Calculated properties

Hf2ZrSnSe8 (space group P3m1), Al substituting for Sn, 1 in 4
functional: HISS
remark: doubtful
net spin moment of the cell: 1 μB

wurtz-stannite Ag2CdSiS4, Tl-on-Cd substitution (Tl_{Cd}), substituted fraction x = 1/4
functional: optB86b-vdW
net spin moment of the cell: 0.924 μB
largest spin moment on one atom: 0.156 μB

ZrTiV2N4 (space group R3m), Ni-on-vanadium substitution (Ni_{V}) (site 1 of 4), x_Ni = 25%
functional: DFT-HSE06
remark: doubtful: the cells may be in different spin or electronic states, so their differences needn't come from the stated change
net spin moment of the cell: 6.526 μB

SrCaMnSe3 (space group Cmcm), P-on-Se substitution (P_{Se}) (6-fold site), substituted fraction x = 1/18
functional: DFT-PBEsol
remark: not the ground state
net spin moment of the cell: 29 μB
largest spin moment on one atom: 4.052 μB

Ge3Sn2SiN8 (space group Pm), Bi-on-Sn substitution (Bi_{Sn}) (site 1 of 2), substituted fraction x = 1/4
functional: DFT-PBEsol
remark: doubtful: the moment doesn't fit the electron count, so bands are partly filled on this k-mesh
net spin moment of the cell: 0.761 μB
largest spin moment on one atom: 0.136 μB

In5Al2PAs6 (space group Imm2), neutral H interstitial, 28-atom cell
functional: DFT-HSE06
remark: doubtful
net spin moment of the cell: 0.251 μB
largest spin moment on one atom: 0.041 μB

Rb3KNa2Bi2 (space group P3m1), Se-on-Bi substitution (Se_{Bi}) (site 1 of 2), substituted fraction x = 1/8
functional: Hartree-Fock
net spin moment of the cell: 1 μB
largest spin moment on one atom: 0.365 μB

Li2AgInCl6 (space group R3), Pb substituting for In, 1 in 4
functional: vdW-DF2
net spin moment of the cell: 0.943 μB
largest spin moment on one atom: 0.099 μB

ZnAl2O4 spinel (space group Fd-3m), Be substituting for Al, 1 in 8
functional: DFT-r2SCAN
remark: doubtful: the moment doesn't fit the electron count, so bands are partly filled on this k-mesh
net spin moment of the cell: 0.841 μB
largest spin moment on one atom: 0.095 μB

M'-YTaO4 (space group P2/c), N substituting for O (3-fold site), 12.5% N
functional: DFT-PBEsol
net spin moment of the cell: 1 μB
largest spin moment on one atom: 0.480 μB

K2NiF4-type Ca2SiO4 (space group I4/mmm), Pd substituting for Ca, 10% Pd
functional: DFT-r2SCAN
net spin moment of the cell: 1.999 μB
largest spin moment on one atom: 1.324 μB

SrAcFeO4 (space group I4mm), neutral Fe-site vacancy (V_{Fe}), 35-atom supercell
functional: HSE12
net spin moment of the cell: 17 μB
largest spin moment on one atom: 3.662 μB

Ba2AuP (space group R3m), Si-on-P substitution (Si_{P}), substituted fraction x = 1/7
functional: vdW-DF-cx
net spin moment of the cell: 0.999 μB
largest spin moment on one atom: 0.092 μB

cubic calcium metasilicate perovskite, W-on-Si substitution (W_{Si}), substituted fraction x = 1/8
functional: SCAN+rVV10
net spin moment of the cell: 2 μB

CsMnF4 (space group P4/n), Cd-on-Mn substitution (Cd_{Mn}), substituted fraction x = 1/4
functional: DFT-r2SCAN
net spin moment of the cell: 11 μB
largest spin moment on one atom: 3.329 μB

BaMgTe2O7 (space group Ama2), Na substituting for Ba, 1 in 4
functional: DFT-PBEsol
remark: doubtful
net spin moment of the cell: 0.353 μB
largest spin moment on one atom: 0.081 μB

KMnCO3F (space group P-6c2), neutral O-site vacancy (V_{O}), 42-atom supercell
functional: r2SCAN+rVV10
remark: not the ground state
net spin moment of the cell: 30 μB
largest spin moment on one atom: 4.360 μB

MgNi2O4 (space group I41/amd), Ga-on-Mg substitution (Ga_{Mg}), substituted fraction x = 1/4
functional: DFT (LDA)
net spin moment of the cell: 9 μB
largest spin moment on one atom: 0.872 μB

K2CdPbO4 (space group P2/m), neutral K-site vacancy (V_{K}) (site 1 of 2), 32-atom supercell
functional: MS-B86bl
net spin moment of the cell: 1 μB
largest spin moment on one atom: 0.140 μB

UCoO4 (space group Imma), Fe-on-Co substitution (Fe_{Co}), substituted fraction x = 1/4
functional: PBEsol+SOC
net spin moment of the cell: 12.98 μB
largest spin moment on one atom: 3.628 μB
largest orbital moment on one atom, in size: 0.189 μB

Ba3RuCu2O9 (space group P-3m1), neutral Ba-site vacancy (V_{Ba}) (site 1 of 2), 30-atom supercell
functional: HSEsol
net spin moment of the cell: 0.896 μB
largest spin moment on one atom: 0.431 μB

MnCoPt6 (space group P4/mmm), Ga-on-Co substitution (Ga_{Co}), substituted fraction x = 1/4
functional: DFT-PBEsol
remark: not the ground state; doubtful
net spin moment of the cell: 26.08 μB

YH6Cu3O6Cl3 (space group P-3m1), Se substituting for Cl (14-fold site), 1 in 6
functional: LDA+U
remark: not the ground state; doubtful
net spin moment of the cell: 5 μB
largest spin moment on one atom: 0.672 μB

Rb4RhO5 (space group I4), Cl-on-O substitution (Cl_{O}) (site 1 of 2), substituted fraction x = 1/15
functional: DFT-PBEsol
net spin moment of the cell: 8 μB
largest spin moment on one atom: 1.162 μB

epsilon-indium monoselenide, Sr-on-In substitution (Sr_{In}) (site 2 of 2), substituted fraction x = 1/16
functional: r2SCAN+D3(BJ)
net spin moment of the cell: 1 μB
largest spin moment on one atom: 0.158 μB

Ti2S3 (space group R-3), Co substituting for Ti (site 2 of 3), 1 in 12
functional: HSE12s
remark: doubtful
net spin moment of the cell: 1 μB

rock-salt tin selenide, Co-on-Sn substitution (Co_{Sn}), substituted fraction x = 1/16
functional: PBEsol+SOC
remark: doubtful: the moment doesn't fit the electron count, so bands are partly filled on this k-mesh
net spin moment of the cell: 2.624 μB
largest spin moment on one atom: 2.003 μB
largest orbital moment on one atom, in size: 0.197 μB

zinc selenite (ZnSeO3) (space group Pnma), P-on-O substitution (P_{O}) (1-fold site), x_P = 4.17%
functional: DFT-r2SCAN
net spin moment of the cell: 1 μB
largest spin moment on one atom: 0.418 μB

zinc selenide (ZnSe), Sc-on-Zn substitution (Sc_{Zn}), substituted fraction x = 1/16
functional: SCAN+rVV10
remark: doubtful
net spin moment of the cell: 0.925 μB
largest spin moment on one atom: 0.565 μB

K2CuBr3 (space group Pnma), Se-on-Br substitution (Se_{Br}) (site 1 of 3), substituted fraction x = 1/24
functional: DFT-PBEsol
net spin moment of the cell: 1 μB
largest spin moment on one atom: 0.242 μB

ZnCrAlS4 (space group Imma), neutral Al-on-Zn antisite (Al_{Zn}), 28-atom supercell
functional: DFT-r2SCAN
remark: doubtful: the moment doesn't fit the electron count, so bands are partly filled on this k-mesh
net spin moment of the cell: 12.89 μB
largest spin moment on one atom: 3.050 μB

Hf2ZrGeO8 (space group I-42m), neutral F at an interstitial site (F_{i}), 24-atom supercell
functional: LAK
net spin moment of the cell: 1 μB
largest spin moment on one atom: 0.213 μB